CaReO4Cl (space group C2/m) by r2SCAN => m_e* 5.80 m₀
Li₄SmY₃S₈ (space group R-3m) by r2SCAN => mean atomic volume 20.7 Å³/atom
Tl₃Ac₂NpTe₆ (space group C2/m) by r2SCAN+rVV10 => V_zz(Ac) 4.25 ×10²¹ V/m², EFG asymmetry (Ac) 0.12
K₃MnZr₂Te₆ (space group C2/m) by r2SCAN+rVV10 => mean atomic volume 31.7 Å³/atom
Rb₂NaWF₆ (space group Fm-3m) by HSE06 => maximum absolute local magnetic moment on W (atomic-sphere integration) 1.49 Bohr magnetons
ScHfNi4Ga2 (space group P-6m2) by r2SCAN => avg. Bader charge (Sc) 1.60 e, avg. Bader charge (Hf) 1.69 e, avg. Bader charge (Ni) -0.82 e, avg. Bader charge (Ga) -0.01 e
Cs₂IrTe₃O₁₂ (space group C2/m) by r2SCAN => Ir magnetic moment 0.46 Bohr magnetons
Ca₂YCu₂ (space group P4/mbm) by r2SCAN => V_zz(Cu) -2.30 ×10²¹ V/m², EFG asymmetry (Cu) 0.17, magnitude of C_Q(Cu) 12.2 MHz, frequency of the uppermost Cu NQR line 6.15 MHz
Ca₂Ga₃Al₅ (space group Ibam) by r2SCAN => worst-axis resistivity scaling figure of merit ρ_0 × λ 49.6 ×10⁻¹⁶ Ω m²
LaCoRuGe2 (space group I-4m2) by r2SCAN => volume-normalized absorption cross section of a small nanosphere in water (400–700 nm) 16 μm²/μm³, volume-normalized absorption cross section of a small nanosphere in water (700–1350 nm) 7.2 μm²/μm³
NiIrSe6 (space group P-1) by r2SCAN => hole mass m_h at 24 degrees from [1−1−1] 0.75 m₀, effective hole mass along a direction tilted 20° from the normal to the b–c plane 3.5 m₀, effective mass of holes at 19° to the b-axis 5.0 m₀
C12H12Dy2N2O16 (space group P-1) by r2SCAN+rVV10 => energy spacing of the two uppermost valence bands 0.07 eV
PuCm₂O₆ (space group P-3m1) by HSE06 => calculated energy gap for one spin direction 4.66 eV
CaLaIr (space group Pnma) by r2SCAN => reflectivity (450 nm) 45 %, reflectivity (550 nm) 46 %, reflectivity (633 nm) 37 %, reflectivity (650 nm) 37 %
SrLa₂Te₃ (space group P-3m1) by r2SCAN+rVV10 => magnitude of C_Q(La) 0.311 MHz, frequency of the uppermost La NQR line 0.067 MHz
Rb₃CeU₂O₉ (space group P3m1) by r2SCAN+U => m_e* (DOS) 32 m₀, electron effective density of states (Nc) at 300 K 4.6e+21 cm⁻³, energy offset of the next same-spin conduction band 0.13 eV, E_CBM(opposite spin) − E_CBM 0.02 eV, density-of-states mass m_d* for holes 23 m₀, 300 K effective density of valence-band states N_V 2.8e+21 cm⁻³
ScHfSb (space group P4/nmm) by r2SCAN => incompressibility 94 GPa
Ag₂BiTeO₆ (space group R-3) by r2SCAN => V_zz(Te) -0.35 ×10²¹ V/m², EFG asymmetry (Te) 0.00, V_zz(O) 11.9 ×10²¹ V/m², EFG asymmetry (O) 0.67, magnitude of C_Q(O) 7.34 MHz, frequency of the uppermost O NQR line 2.05 MHz
fluorite-type GdH₂ by r2SCAN => free-carrier plasma frequency 3.63 eV, rms band velocity at the Fermi level 5.10 ×10⁵ m/s, product of electrical resistivity ρ and carrier mean free path λ 19.6 ×10⁻¹⁶ Ω m²
CsBiTeO₆ (space group P312) by r2SCAN => conduction-band effective mass parallel to the ab plane 0.49 m₀, effective electron mass in the c direction 1.3 m₀
Ti₈Al₄CO₃ (space group P-3m1) by r2SCAN => real part of the dielectric constant at a wavelength of 633 nm 2.9, optical dielectric constant (imaginary part, 633 nm) 23
WMo₃ (space group Cm) by r2SCAN => Fermi-level density of states g(E_F) in the presence of SOC 0.46 per eV per atom
Ca8As5Cl (space group I-4) by r2SCAN+rVV10 => mean atomic volume 25.1 Å³/atom
FeAsSe (space group P2₁/c) by r2SCAN => number of electrons in occupied 3d states per Fe atom 7.0, occupied Fe 3d band center relative to the valence band maximum -1.40 eV, number of electrons in occupied 4s states per As atom 1.7, occupied As 4s band center relative to the valence band maximum -10.64 eV, number of electrons in occupied 4p states per As atom 3.4, occupied As 4p band center relative to the valence band maximum -3.27 eV